Calculated properties

CoAl7 in P-1, Ni substituting for Co, 1 in 4 by DFT (PBE) (remark: doubtful: it includes the strain energy of another functional's geometry) → ΔE_sub -0.2 eV
InTe in P63/mmc, Cd substituting for In, 1 in 16 by PBE+D3(BJ) (remark: doubtful) → ΔE_sub 0.4 eV
ScGaAl2O6 in R3, No. 146, Ge atom occupying a Ga lattice site, substituted fraction x = 1/4 by MACE-MPA-0 (machine-learned potential) → ΔE_sub 1.0 eV
ordered Zr0.2Ti0.8N in I4/m, No. 87, Mo atom occupying a Ti lattice site, substituted fraction x = 1/16 by PET-OMat-S (machine-learned potential) → ΔE_sub 2.8 eV
Ga2AlSb3 in P3m1, No. 156, Zn atom occupying an Al lattice site, substituted fraction x = 1/4 by DFT (PBE) → ΔE_sub 0.4 eV
WMoS2Te2 in P3m1, No. 156, Nb atom occupying a W lattice site, substituted fraction x = 1/4 by vdW-DF-cx (remark: doubtful: it includes the strain energy of another functional's geometry) → ΔE_sub -1.4 eV
GaAlO3 in R3c, Sn substituting for Al, 1 in 8 by PET-MAD-S 1.6 (machine-learned potential) → ΔE_sub 5.1 eV
Hf7ZrCN7 in P1, No. 1, S atom occupying a N lattice site (site 1 of 7), substituted fraction x = 1/14 by PET-OMat-S (machine-learned potential) → ΔE_sub 2.2 eV